DFT results

C vacancy near the interface of SiO$_{2}$ on the polar faces of 4H-SiC (model 3), 4H-SiC(000-1) C face against SiO$_{2}$, interface 2, 3.2 Å into the 4H-SiC, 4 Si nearest neighbours by DFT-HSE06 (remark: one site in one model) → total spin moment in charge state +2 0.00 Bohr magnetons, smallest Si-Si interatomic distance across the vacant site (charge state +2) 3.11 angstrom